borophosphosilicate glass (Si28B6P4O75, B:P:Si = 3:2:14), reaction P-O + H2 → P-H + H-O of one molecule with one P-O bond, at one 1.56 Å bond picked as typical, with the attacked P bonded to 4 O, and the leaving O to 1 P and 1 Si at an angle of 147° to the bond
functional: r2SCAN+rVV10
remark: the glass is a bond-switching model
ZPE correction to the energy of the reactant complex (relative to the isolated molecule and pristine glass): 0.03 eV
zero-point contribution to the energy of reaction (referenced to the isolated molecule and pristine glass): 0.27 eV

bare (001) surface of monoclinic HfO2, etch step *Hf + *OH + HBr(g) → *Hf-Br + H2O(g) (HBr turning OH into H2O; once the site has reacted with 1 HBr), 1.06 nm² cell
functional: r2SCAN+rVV10
remark: the reference surface relaxed to a lower form; the saddle covers only a later part of the step; the surface is metastable, as it has a lower form
zero-point energy contribution to the activation energy from the adsorbed state: -0.05 eV
zero-point energy correction to the transition-state energy, relative to the separated reactants: 0.00 eV

first transition state in the aqueous cleavage of the Si-O bond of Si(OH)2(O⁻)-OSiH3 (a cluster model of SiO2 in an alkali) by HF with H3O⁺, 3 further explicit waters, etchant at 1 mol/L, its parts already together, associative path; at this point: Si-F forms
functional: B3LYP-D4/C-PCM
length of the Si–O bond to the leaving group: 1.648 Å
unsigned wavenumber of the imaginary mode: 162 cm-1
silicon–fluorine separation along the forming bond: 2.270 Å
angle θ between the incipient bond and the bond to the leaving group (LG): 178 °

anatase-type TiO2 with Ti-site co-doping by 2 Al and 1 Mo per 16 formula units, lowest arrangement found, stress-free, space group P-4m2
functional: r2SCAN+rVV10
remark: not checked against measurements
CN_eff(Al): 6
largest aluminum shift from the ideal position: 0.03 Å
mean molybdenum–ligand distance: 1.904 Å
d_min of Mo bonds: 1.888 Å
CN_eff(Mo): 6
largest molybdenum shift from the ideal position: 0.00 Å